Calculated properties

At the r2SCAN level, InAl7N5AsP2 (Pm) (-2% uniaxial strain along [010]) shows a volume of 14.4 Å³ per atom. At the PBEsol level, Sc$_3$N$_2$ (P$\bar{3}$m1) shows a volume of 13.8 Å³ per atom. According to r2SCAN, Ba$_5$SeS$_3$Te (Cm) has a volume of 36.0 Å³ per atom. At the vdW-DF2 level, BaLuO6Br (P312) (at 3 GPa) shows a volume of 16.3 Å³ per atom.